Calculated properties

r²SCAN predicts that Bi<sub>2</sub>O<sub>12</sub>S<sub>3</sub> (space group No. 15) has an electric field gradient V<sub>zz</sub> at Bi of 4.83 ×10²¹ V/m², an EFG asymmetry parameter η at the Bi site of 0.78, a Bi NQCC (absolute value) of 49.2 MHz and a position of the highest-frequency peak in the bismuth NQR spectrum of 7.79 MHz.

r²SCAN gives Na2CdGeF8 (space group Cmmm) an a-axis hole mass m<sub>h</sub>,a of 1.1 m_0 and an effective hole mass along the crystallographic c axis of 2.4 m_0.

r²SCAN predicts that AuRh<sub>5</sub>Se<sub>8</sub> (space group No. 216) has a first-neighbor distance r(Rh–Se) of 2.43 Å and a first-neighbor distance r(Au–Se) of 2.52 Å.

r²SCAN gives Ir<sub>2</sub>PuSi<sub>2</sub> (space group No. 129) a magnitude of the Pu spin magnetic moment with spin-orbit coupling of 4.49 Bohr magnetons.

r²SCAN gives HgO<sub>6</sub>PbTe (space group No. 163) an O NQCC (absolute value) of 7.48 MHz and a position of the highest-frequency peak in the oxygen NQR spectrum of 2.10 MHz.

r2SCAN shifted to the HSE06 gap predicts that FO<sub>3</sub>RbSe (space group No. 62) has a refractive index n (λ → ∞) of 1.58, an ε<sub>inf</sub> of 2.50, a refractive index n (λ = 589 nm) of 1.60, a long-wavelength refractive-index anisotropy of 0.055, a refractive-index anisotropy at 589 nm of 0.058 and an Abbe number V<sub>d</sub> of 56.

r2SCAN+rVV10 predicts that NiAuGa2Te4 (space group I-4) has a ⟨q<sub>Bader</sub>⟩(Ni) of 0.16 e, a ⟨q<sub>Bader</sub>⟩(Au) of -0.28 e, a ⟨q<sub>Bader</sub>⟩(Ga) of 0.64 e and a ⟨q<sub>Bader</sub>⟩(Te) of -0.29 e.

r2SCAN+rVV10 gives C<sub>16</sub>H<sub>12</sub>F<sub>3</sub>NO<sub>4</sub>S (space group No. 2) a ⟨q<sub>Bader</sub>⟩(C) of 0.28 e, a ⟨q<sub>Bader</sub>⟩(H) of 0.08 e, a ⟨q<sub>Bader</sub>⟩(O) of -1.27 e, a ⟨q<sub>Bader</sub>⟩(N) of -1.33 e, a ⟨q<sub>Bader</sub>⟩(S) of 3.00 e and a ⟨q<sub>Bader</sub>⟩(F) of -0.68 e.